monoclinic Ga$_2$O$_3$, point defect Se$_{\mathrm{O}}$, charge +3, spin 1/2, on the O site with 3 Ga at a mean 1.91 Å, about C1 symmetry, nucleus: O with 3 Ga at 1.81 to 1.94 Å, 2.98 Å from the atom with the most spin | HSE06 hybrid DFT (remark: this charge is never the stable one) | smallest-magnitude principal value of the ¹⁷O hyperfine tensor: -3.49 MHz | ¹⁷O A-tensor eigenvalue of intermediate magnitude: -3.66 MHz | ¹⁷O HFC principal value A$_{ii}$ (greatest in magnitude): -20.9 MHz | core-polarization contribution to the ¹⁷O isotropic hyperfine coupling constant: 4.58 MHz
monoclinic ZrO$_2$ in P2$_1$/c, F$_{\mathrm{O}}$–Si$_{\mathrm{Zr}}$ center, charge 0, spin 1/2, on the O site with 4 Zr at a mean 2.21 Å, about C1 symmetry, nucleus: O with 1 Si at 1.67 Å and 2 Zr at 2.13 to 2.20 Å, 1.67 Å from the atom with the most spin | HSE06 hybrid DFT (remark: this charge is never the stable one) | smallest-magnitude principal value of the ¹⁷O hyperfine tensor: -44.7 MHz | ¹⁷O A-tensor eigenvalue of intermediate magnitude: -45.6 MHz | ¹⁷O HFC principal value A$_{ii}$ (greatest in magnitude): -75.4 MHz | core-polarization contribution to the ¹⁷O isotropic hyperfine coupling constant: 7.25 MHz
ordered Hf$_{0.5}$Zr$_{0.5}$O$_2$ in Pc, Si$_{\mathrm{Hf}}$–O$_{\mathrm{i}}$ center, polar orthorhombic phase, Hf and Zr in alternate (001) planes, charge -1, spin 1/2, about C1 symmetry, nucleus: O with 2 Zr at 2.03 to 2.18 Å and 1 Hf at 2.12 Å, 4.57 Å from the atom with the most spin | HSE06 hybrid DFT (remark: this charge is never the stable one) | smallest-magnitude principal value of the ¹⁷O hyperfine tensor: -1.22 MHz | ¹⁷O A-tensor eigenvalue of intermediate magnitude: -1.26 MHz | ¹⁷O HFC principal value A$_{ii}$ (greatest in magnitude): -10.8 MHz | core-polarization contribution to the ¹⁷O isotropic hyperfine coupling constant: 2.50 MHz
α-Al2O3 in R-3c, Hf on Al's site next to interstitial H, charge +1, spin 1/2, about C1 symmetry, nucleus: O with 4 Al at 1.88 to 2.00 Å and 1 H at 2.03 Å, 2.03 Å from the atom with the most spin, mean of 2 alike | HSE06 hybrid DFT (remark: this charge is never the stable one) | smallest-magnitude principal value of the ¹⁷O hyperfine tensor: -15.2 MHz | ¹⁷O A-tensor eigenvalue of intermediate magnitude: -15.2 MHz | ¹⁷O HFC principal value A$_{ii}$ (greatest in magnitude): -41.7 MHz | core-polarization contribution to the ¹⁷O isotropic hyperfine coupling constant: 6.73 MHz
alpha-quartz GeO$_2$ in P3$_1$21, point defect Y$_{\mathrm{Ge}}$, charge +2, spin 3/2, about C1 symmetry, nucleus: O with 1 Ge at 1.79 Å, with the most spin | HSE06 hybrid DFT (remark: a lower, rearranged state exists; a state with opposed spins is lower; the ground state is unsure) | smallest-magnitude principal value of the ¹⁷O hyperfine tensor: 29.1 MHz | ¹⁷O A-tensor eigenvalue of intermediate magnitude: 33.0 MHz | ¹⁷O HFC principal value A$_{ii}$ (greatest in magnitude): -105 MHz | core-polarization contribution to the ¹⁷O isotropic hyperfine coupling constant: 41.0 MHz
cubic Y$_2$O$_3$ in Ia$\bar{3}$, Ca$_{\mathrm{Y}}$–Zr$_{\mathrm{Y}}$ center, charge +1, spin 1/2, on the Y site with 6 O at a mean 2.28 Å and the Y site with 6 O at a mean 2.28 Å, about C1 symmetry, nucleus: O with 4 Y at 2.26 to 2.35 Å, 2.83 Å from the atom with the most spin | HSE06 hybrid DFT | smallest-magnitude principal value of the ¹⁷O hyperfine tensor: 3.20 MHz | ¹⁷O A-tensor eigenvalue of intermediate magnitude: 3.29 MHz | ¹⁷O HFC principal value A$_{ii}$ (greatest in magnitude): -31.9 MHz | core-polarization contribution to the ¹⁷O isotropic hyperfine coupling constant: 9.95 MHz
MgO, point defect Pd$_{\mathrm{Mg}}$, charge +1, spin 1/2, about D4h symmetry, nucleus: O with 5 Mg at 2.05 to 2.11 Å and 1 Pd at 2.21 Å, 2.21 Å from the atom with the most spin, mean of 2 alike | HSE06 hybrid DFT | smallest-magnitude principal value of the ¹⁷O hyperfine tensor: -48.2 MHz | ¹⁷O A-tensor eigenvalue of intermediate magnitude: -48.2 MHz | ¹⁷O HFC principal value A$_{ii}$ (greatest in magnitude): -124 MHz | core-polarization contribution to the ¹⁷O isotropic hyperfine coupling constant: 20.6 MHz
zircon-type HfSiO$_4$, point defect Cu$_{\mathrm{Hf}}$, charge -2, spin 1/2, about C2v symmetry, nucleus: O with 1 Si at 1.63 Å and 2 Hf at 2.10 to 2.31 Å, 4.52 Å from the atom with the most spin, mean of 2 alike | HSE06 hybrid DFT | smallest-magnitude principal value of the ¹⁷O hyperfine tensor: -1.12 MHz | ¹⁷O A-tensor eigenvalue of intermediate magnitude: -1.15 MHz | ¹⁷O HFC principal value A$_{ii}$ (greatest in magnitude): -2.93 MHz | core-polarization contribution to the ¹⁷O isotropic hyperfine coupling constant: 0.38 MHz
monoclinic HfO2 in P21/c, S on O's site next to interstitial Cu, charge +2, spin 1/2, on the O site with 3 Hf at a mean 2.08 Å, about C1 symmetry, nucleus: O with 1 Cu at 1.93 Å and 3 Hf at 2.12 to 2.26 Å, 1.93 Å from the atom with the most spin | HSE06 hybrid DFT | smallest-magnitude principal value of the ¹⁷O hyperfine tensor: -23.7 MHz | ¹⁷O A-tensor eigenvalue of intermediate magnitude: -24.0 MHz | ¹⁷O HFC principal value A$_{ii}$ (greatest in magnitude): -67.7 MHz | core-polarization contribution to the ¹⁷O isotropic hyperfine coupling constant: 11.6 MHz
anatase TiO$_2$, point defect Y$_{\mathrm{Ti}}$, charge 0, spin 1/2, about C2v symmetry, nucleus: O with 2 Ti at 2.14 Å and 1 Y at 2.33 Å, with the most spin | HSE06 hybrid DFT (remark: a lower, rearranged state exists) | smallest-magnitude principal value of the ¹⁷O hyperfine tensor: 80.7 MHz | ¹⁷O A-tensor eigenvalue of intermediate magnitude: 83.5 MHz | ¹⁷O HFC principal value A$_{ii}$ (greatest in magnitude): -310 MHz | core-polarization contribution to the ¹⁷O isotropic hyperfine coupling constant: 112 MHz
wurtzite ZnO in P63mc, Li on Zn's site next to a vacancy of O, charge 0, spin 1/2, about Cs symmetry, nucleus: O with 4 Zn at 1.93 to 1.99 Å, 4.56 Å from the atom with the most spin | HSE06 hybrid DFT (remark: this charge is never the stable one) | smallest-magnitude principal value of the ¹⁷O hyperfine tensor: -11.5 MHz | ¹⁷O A-tensor eigenvalue of intermediate magnitude: -11.6 MHz | ¹⁷O HFC principal value A$_{ii}$ (greatest in magnitude): -19.9 MHz | core-polarization contribution to the ¹⁷O isotropic hyperfine coupling constant: 1.96 MHz
bixbyite In$_2$O$_3$ in Ia$\bar{3}$, Ga$_{\mathrm{In}}$–O$_{\mathrm{i}}$ center, charge +1, spin 1/2, on the In site with 6 O at a mean 2.19 Å, about C1 symmetry, nucleus: O with 1 Ga at 1.96 Å and 3 In at 2.18 to 2.29 Å, 2.57 Å from the atom with the most spin | HSE06 hybrid DFT | smallest-magnitude principal value of the ¹⁷O hyperfine tensor: -0.68 MHz | ¹⁷O A-tensor eigenvalue of intermediate magnitude: -0.79 MHz | ¹⁷O HFC principal value A$_{ii}$ (greatest in magnitude): -14.6 MHz | core-polarization contribution to the ¹⁷O isotropic hyperfine coupling constant: 3.67 MHz